First-principles data

We ran r²SCAN on K<sub>2</sub>SnSi<sub>6</sub>O<sub>15</sub> (space group P-1, no. 2) and found that its n(Si 3p) per atom summed over filled states is 0.9, its occupied Si 3p band centre relative to the VBM is -4.67 eV, its n(O 2p) per atom summed over filled states is 5.2 and its occupied O 2p band centre relative to the VBM is -2.73 eV.
We ran r²SCAN on Fe<sub>8</sub>Sn (space group I4/mmm, no. 139) and found that its Fe-3d N(E<sub>F</sub>) per eV per Fe atom is 0.63, its Sn-5s N(E<sub>F</sub>) per eV per Sn atom is 0.060 and its Sn-5p N(E<sub>F</sub>) per eV per Sn atom is 0.28.